According to ωB97M-V/SMD//B3LYP-D4, the aqueous cleavage of the Ge-Si bond of Ge(OH)-Si at a corner of a ten-atom cage cut from silicon and capped with H, as on a (111) face, with Si elsewhere (a cluster model of SiGe) by water (adduct-free direct route in pure H₂O, 3 explicit waters in addition to the reactants) (remark: this method missed its lab check) has a Gibbs energy of the reactant complex relative to the separated reactants (25 °C) of 13.6 kJ/mol, a Gibbs energy of the transition state relative to the separated reactants (Ge-O forms, Ge-Si breaks and H transfer, 25 °C) of 150.5 kJ/mol and a Gibbs energy of the product complex relative to the separated reactants (25 °C) of 16.2 kJ/mol.

At the r²SCAN+rVV10 level, the band of the antisymmetric Si-C stretch of CH3 bonded to Si (mixed with the Al-O stretch of OH bonded to two Al; rock of CH3 bonded to Si; 2 modes per cell) at the reacting site after the step O-H* + SiMe3(NMe2) → O-SiMe3* + HNMe2 on OH-terminated α-Al2O3(0001) with 15.3 bridging OH nm⁻² (cell area 1.4 nm²) (remark: such values missed their lab check in r2SCAN+rVV10; the product may have lower forms) shows a harmonic wavenumber (intensity-weighted mean) of 659 cm-1.

At the r²SCAN+rVV10 level, the short-circuited Mo(110)/Pca2_1-HfO2(001)/Mo(110) heterostructure (8 cation planes thick, bcc Mo strained to fit the film, abrupt single-domain model, polarization counted from cubic fluorite, with 1/2 O removed and 1/2 N added for each outermost cation at its top interface, polarized away from the top interface, planes counted from the interface that the polarization points away from) (remark: not checked against measurements) shows a density of states at the Fermi level in cation plane 1 of 0.096 per eV per cation, a density of states at the Fermi level in cation plane 2 of 0.0056 per eV per cation, a density of states at the Fermi level in cation plane 3 of 0.00026 per eV per cation, a density of states at the Fermi level in cation plane 4 of 2e-05 per eV per cation, a density of states at the Fermi level in cation plane 5 of 4.5e-05 per eV per cation and a density of states at the Fermi level in cation plane 6 of 0.00061 per eV per cation.

According to RPBE, C diffusion along the Σ3(111)[1-10] symmetric tilt GB in bcc Mo (remark: the same calculation in r2SCAN missed its lab check) has a migration barrier of the interstitial C (along [1-10]) of 1.87 eV and a migration barrier of the interstitial C (along [11-2]) of 1.91 eV.